Computed values

Ti3PtSi4 (space group Pm), Mo at the Ti position (MoTi) (site 3 of 3), 1 in 12
functional: optB88-vdW
electronic density of states near the Fermi level (within about 0.4 eV): 0.604 states/eV per atom

Nb4AlC2As (space group P-6m2)
functional: optB86b-vdW
electronic density of states near the Fermi level (within about 0.4 eV): 0.382 states/eV per atom

NbCoB2 (space group Pnma)
functional: DFT-HSE06
electronic density of states near the Fermi level (within about 0.4 eV): 0.301 states/eV per atom

Zr4AuSnC2 (space group P-6m2), neutral C interstitial (C(i)), 32-atom cell
functional: DFT-PBEsol
electronic density of states near the Fermi level (within about 0.4 eV): 0.447 states/eV per atom

Pt2Ni3 (space group R-3m), Au substituting for Pt, 25% Au
functional: DFT (LDA)
electronic density of states near the Fermi level (within about 0.4 eV): 1.516 states/eV per atom
near-E_F spin polarization: -48.12 %
total spin magnetic moment of the cell: 4.59 Bohr magnetons
highest spin moment of any atom: 0.720 Bohr magnetons

ZrSn3Te7S (space group Pm)
functional: r²SCAN+D3(BJ)
electronic density of states near the Fermi level (within about 0.4 eV): 0.491 states/eV per atom

Y8ZnTe4Se3 (space group R-3m), neutral Te-on-Y antisite (TeY) (next to 3 Se and 3 Te), 32-atom cell
functional: DFT-PBEsol
electronic density of states near the Fermi level (within about 0.4 eV): 0.415 states/eV per atom

Pd4Cu5 (space group Immm), neutral Pd vacancy (VPd), 27-atom cell
functional: DFT-PBEsol
electronic density of states near the Fermi level (within about 0.4 eV): 0.615 states/eV per atom